Computed values

PBEsol on HSE06 geometries run on low quartz (silica), interstitial F complexed with interstitial F, charge -1, spin 1/2, about C1 symmetry, nucleus: F with 1 Si at 1.66 Å, part of the defect, 3.49 Å from the atom with the most spin (remark: this charge is never the stable one; HSE06, which gave the structure, may spread the hole too far; in a test radical the isotropic part was over 25% off the all-electron value) finished: ¹⁹F isotropic hyperfine interaction A_iso = -0.39 MHz, anisotropic hf coupling A_aniso of ¹⁹F (A∥ = A_iso + 2A_aniso) = 42.7 MHz
HSE run on 4H-silicon carbide (P63mc), Si vacancy complexed with C-site F, 4H polytype, charge 0, spin 1/2, on the hexagonal site of C and the quasi-cubic site of Si, about C1 symmetry, nucleus: F with 2 Si at 1.89 to 1.94 Å, part of the defect, 3.48 Å from the atom with the most spin (remark: in a test radical the isotropic part was over 25% off the all-electron value) finished: ¹⁹F isotropic hyperfine interaction A_iso = -10.4 MHz, anisotropic hf coupling A_aniso of ¹⁹F (A∥ = A_iso + 2A_aniso) = 1.48 MHz